DFT results

V2NiCu(110) surface (space group P4/mmm, tetragonal), 8.8 Å slab; PBEsol; workfunction 4.3 eV
Hf2Mn3Fe (space group R-3m, rhombohedral), Mg on the Mn site (MgMn), 1-in-12 replacement; PBEsol; DOS near E_F (about ±0.4 eV) 1.062 states/eV per atom; near-E_F spin polarization 15.21 %; net magnetic moment of the simulation cell (spin only) 10.93 Bohr magnetons; maximum local spin moment 1.484 Bohr magnetons
Rb2LiAsO4 (space group P21, monoclinic); r2SCAN+D4; calculated largest energy gap near the Fermi level 4.532 eV; calculated gap between the highest occupied and lowest unoccupied levels 4.532 eV
CoRuAg3Cu3 (space group P2/m); HSE06 (remark: doubtful: it includes the strain energy of another functional's geometry); formation energy 0.2 eV per atom
Sc4NiIn3 (space group P4/mmm, tetragonal), Sn on the In site (SnIn) (site 1 of 2), 1-in-12 replacement; PBEsol (remark: doubtful); net magnetic moment of the simulation cell (spin only) 3.159 Bohr magnetons
FePt3Ni12 (space group Fmmm); PBEsol; DOS near E_F (about ±0.4 eV) 1.341 states/eV per atom; near-E_F spin polarization -49.88 %; maximum local spin moment 2.944 Bohr magnetons
MnN (space group I4/m, tetragonal); OFR2; DOS near E_F (about ±0.2 eV) 0.699 states/eV per atom
K3TiNb2O9 (space group P-3m1, trigonal), neutral O self-interstitial (O_i), 30 atoms per supercell; LDA; DOS near E_F (about ±0.4 eV) 0.006 states/eV per atom
TiSn3S7Te (space group P3m1, trigonal), Se on the S site (SeS) (site 2 of 7), 1-in-21 replacement; r2SCAN+D3(BJ); DOS near E_F (about ±0.4 eV) 0.273 states/eV per atom
NaRhF6 (space group Fm-3m, cubic), O on the F site (OF), with 4.17% oxygen; LDA; near-E_F spin polarization -55.13 %; net magnetic moment of the simulation cell (spin only) 8.222 Bohr magnetons; maximum local spin moment 1.106 Bohr magnetons
TiNi2Cu (space group P4/mmm), (110) surface, 8.6 Å film; vdW-DF3-opt1 (remark: doubtful: it includes the strain energy of another functional's geometry); γ_surf 1.9 J/m²
LaCoIn5 (space group P4/mmm, tetragonal), Fe on the Co site (FeCo), 1-in-4 replacement; r2SCAN (remark: doubtful); unit-cell edge length a 4.666 Å; c lattice constant 7.649 Å; average of the 8 shortest interatomic distances from the doping site 2.770 Å; change in average atomic volume 1.525 %
InSb5Se4Te5, 2D form; optB88-vdW (remark: doubtful); electron affinity χ 4.6 eV
Mo2SSe3 (space group Pmm2), neutral S vacancy, 48-atom cell, from the pure elements; rVV10; energy of formation 3.1 eV
IrNiCu2Al4 (space group Cmm2), neutral Cu-on-Al antisite (site 2 of 3), 32-atom cell, from the pure elements; MS-PBEl (remark: doubtful: it includes the strain energy of another functional's geometry); energy of formation 0.3 eV
AuAsTe(100) surface (space group P-1, triclinic), 11.8 Å slab; MS-PBEl; workfunction 4.7 eV
ScTlGeCl6, (11-20) slab, film thickness ~10 Å, plane indexed on the ordered lattice; vdW-DF3-opt2; E_vac − E_VBM 6.8 eV
FeCo4Ni4 (space group I4/mmm), (001) surface, 6.9 Å film; EAM (force field); γ_surf 1.9 J/m²
NpS(001) surface (space group Fm-3m, cubic), 10.8 Å slab; MVS; DOS near E_F (about ±0.2 eV) 0.775 states/eV per atom; near-E_F spin polarization 36.33 %; maximum local spin moment 3.922 Bohr magnetons
Tl2PdCuF6 (space group I4/mmm), neutral F interstitial, 30-atom cell, from the pure elements; WC (remark: doubtful: it includes the strain energy of another functional's geometry); energy of formation -0.2 eV
TaRuCoZn(110) surface (space group F-43m, cubic), 16.9 Å slab; HSE06; workfunction 4.5 eV
Ba5Ag3 (space group P63/mcm, hexagonal), La on the Ba site (LaBa) (14-fold site), 1-in-20 replacement; r2SCAN; unit-cell edge length a 9.963 Å; c lattice constant 7.530 Å; average of the 14 shortest interatomic distances from the doping site 3.752 Å; change in average atomic volume -1.303 %
Zr2PdSi2 (space group P4/mbm), neutral Pd-on-Zr antisite, 40-atom cell; HSE06 (remark: doubtful: the average over energy may be far from the value at the Fermi level itself, and can even change the other way); DOS near E_F (about ±0.4 eV) 0.309 states/eV per atom
TaWSi4 (space group C2/m, monoclinic), Ge on the Si site (GeSi) (next to 5 Si, 4 Ta and 1 W), 1-in-24 replacement; PBEsol; DOS near E_F (about ±0.4 eV) 0.249 states/eV per atom